Computed values

| crystal | space group | system | method | result |
|---|---|---|---|---|
| Mg3CdF8 | Cmmm | +3% biaxial strain in the (100) plane, other dimensions held | DFT-r2SCAN | calculated electronic band gap 5.53 eV |
| AuEu | #63 | +0.8% biaxial strain in the (001) plane | DFT-PBEsol | atomic volume 25.8 A^3/atom |